First-principles data

## ZrTiC2 (11-20) surface in #166, 9.5 Å slab
LDA results
remark: doubtful: it includes the strain energy of another functional's geometry
surface energy: 3.69 J/m²

## Ba2SrCa (1 1 0) surface in #99, 10.1 Å slab
HSE06 results
remark: doubtful: it includes the strain energy of another functional's geometry
surface energy: 0.36 J/m²

## YBO2Se (1 0 0) surface in #36, 5.6 Å slab
SevenNet-0 (machine-learned potential) results
surface energy: 0.34 J/m²

## Zr3Rh2NiGa3 in P-62m, (10-10) surface, 12.3 Å film
BEEF-vdW results
remark: doubtful: it includes the strain energy of another functional's geometry
surface energy: 1.93 J/m²

## RbCl2 (1 0 0) surface in #139, 11.2 Å slab
r²SCAN+SOC results
remark: doubtful: it includes the strain energy of another functional's geometry
surface energy: 0.26 J/m²

## BaIrRhSi2 in I-4m2, (100) surface, 6.1 Å film
PBEsol results
surface energy: 1.51 J/m²

## HfNb2VN4 in P3m1, (11-20) surface, 4.4 Å film
vdW-DF3-opt1 results
remark: doubtful: it includes the strain energy of another functional's geometry
surface energy: 2.69 J/m²

## InAl3P4 (0 1 0) surface in #8, 7.9 Å slab
r2SCAN results
surface energy: 0.83 J/m²

## CsAlSe2 (1 1 0) surface in #40, 13.8 Å slab
N12-SX results
remark: doubtful: it includes the strain energy of another functional's geometry
surface energy: 0.42 J/m²

## Li2O (1 1 0) surface in #136, 12.1 Å slab
MACE-MPA-0 (machine-learned potential) results
surface energy: 0.64 J/m²

## Ta7Mo (1 0 0) surface in #139, 6.9 Å slab
EAM (force field) results
surface energy: 2.03 J/m²

## NbNi2Sn (1 1 0) surface in #225, 13.0 Å slab
GAM results
remark: doubtful: it includes the strain energy of another functional's geometry
surface energy: 1.80 J/m²

## Ca2SnTe3 (11-20) surface in #164, 6.7 Å slab
LDA results
remark: doubtful: it includes the strain energy of another functional's geometry
surface energy: 0.74 J/m²

## RuPtNi3Al5 (1 1 0) surface in #99, 8.4 Å slab
HSE12 results
remark: doubtful: it includes the strain energy of another functional's geometry
surface energy: 1.82 J/m²

## In4HgTe3 (0 1 0) surface in #13, 8.7 Å slab
r2SCAN results
surface energy: 0.30 J/m²

## BaTiS4 (1 1 0) surface in #15, 12.7 Å slab
HSE12 results
remark: doubtful: it includes the strain energy of another functional's geometry
surface energy: 0.26 J/m²

## Sc3Ru2Cu (1 1 0) surface in #123, 9.1 Å slab
LDA results
remark: doubtful: it includes the strain energy of another functional's geometry
surface energy: 2.00 J/m²

## antifluorite Li2S in Fm-3m, (110) surface, 22.1 Å film
LDA (VWN) results
remark: doubtful: it includes the strain energy of another functional's geometry
surface energy: 0.62 J/m²

## MgCdSe2 in Cm, (010) surface, 10.6 Å film
HSE06 results
surface energy: 0.40 J/m²

## Mg5In6Al in Immm, (001) surface, 6.8 Å film
r2SCAN results
surface energy: 0.65 J/m²

## Ag2TlAsS4 (0 1 0) surface in #23, 13.6 Å slab
r2SCAN results
surface energy: 0.19 J/m²

## CaTl2I4 in C2/m, (100) surface, 13.0 Å film
TM results
remark: doubtful: it includes the strain energy of another functional's geometry
surface energy: 0.06 J/m²

## Mg2AgInS4 (0 1 0) surface in #8, 4.1 Å slab
HSE06 results
surface energy: 0.39 J/m²

## Cs2GeBr6 (1 1 0) surface in #225, 15.1 Å slab
HSE06 results
surface energy: 0.08 J/m²

## TiV3C2P2 (11-20) surface in #156, 6.1 Å slab
r2SCAN results
surface energy: 2.59 J/m²

## Zr5Ru4Cu (1 1 0) surface in #123, 4.6 Å slab
MACE-MPA-0 (machine-learned potential) results
surface energy: 1.65 J/m²

## CaCuAs in P-6m2, (11-20) surface, 4.1 Å film
HSE06 results
remark: doubtful: it includes the strain energy of another functional's geometry
surface energy: 0.94 J/m²

## BaCaSb (0 0 1) surface in #129, 17.6 Å slab
LDA results
surface energy: 0.46 J/m²

## Ba6Mg2In (1 1 0) surface in #69, 11.2 Å slab
PET-MAD-S 1.6 (machine-learned potential) results
surface energy: 0.39 J/m²

## MgNi3 (0001) surface in #194, 8.2 Å slab
SOGGA results
remark: doubtful: it includes the strain energy of another functional's geometry
surface energy: 1.94 J/m²

## Pd3CuZn in Cmcm, (001) surface, 6.1 Å film
HSE06 results
remark: doubtful: it includes the strain energy of another functional's geometry
surface energy: 1.41 J/m²

## AgZnGaS3 (0 1 0) surface in #8, 7.6 Å slab
r2SCAN results
surface energy: 0.41 J/m²